{"formula": "Sn3NO4F3", "sg": "R3", "xc": "PBEsol", "volume [Å³/atom]": 17}